GeSiO4 (Cmmm), +1% (001) biaxial strain by SevenNet-l3i5+D3(BJ) (machine-learned potential) => strain energy 2.360 meV atom⁻¹, mean biaxial stress (tension positive) 4.287 GPa
Ta4C5 (I4/m) by PW91 (remark: doubtful: it includes the strain energy of another functional's geometry) => ΔHf -0.2 eV/atom
WNi (P4/mmm), -1.6% (001) biaxial strain by DFT (PBEsol) => density of states N(E) averaged over approximately EF ± 0.2 eV 0.958 states/eV per atom, average vF 4.267 10⁵ m/s, strain energy 8.037 meV atom⁻¹, mean biaxial stress (tension positive) -5.887 GPa
Sc2O3 (R3m), external pressure of 4 GPa by PET-MAD-S 1.6 (machine-learned potential) => H − H(R-3c) 122.2 meV atom⁻¹
Ta3VW2N6 (Pmm2) by PET-OMAD-S (machine-learned potential) => lowest zone-center optical phonon frequency (negative if imaginary) 111.5 cm^-1
Si5Ge2Sn3 (Cm), +3% biaxial strain in the (001) plane, other dimensions held by DFT (PBEsol) => mean distance to the closest neighbouring atom 2.495 Å, shortest center-to-vertex distance in the Sn coordination polyhedron 2.599 Å, largest Sn–ligand distance in the first coordination shell 2.852 Å
Hf2VWSi4 (Pmmm) by r2SCAN meta-GGA => density of states N(E) averaged over approximately EF ± 0.2 eV 0.644 states/eV per atom
PbBeS2 (R-3m) by DFT (PBEsol) => ΔHf -0.4 eV/atom
InGa2Al3P6 (Cm) by SevenNet-l3i5 (machine-learned potential) => lowest zone-center optical phonon frequency (negative if imaginary) 76.42 cm^-1
GeSb2Te4 (R-3m) by WC (remark: doubtful) => density of states N(E) averaged over approximately EF ± 0.2 eV 0.335 states/eV per atom
Zr2TiSiO8 (Cmmm), -3% uniaxial strain along [100], other dimensions held by DFT (PBE) (remark: doubtful) => average electron effective mass 1.66 m₀
Ti2SiGeN4O2 (P1), +1% biaxial strain in (001), no Poisson relaxation by DFT (PBEsol) (remark: doubtful) => hole effective mass mh* harmonically averaged over directions 1.718 m₀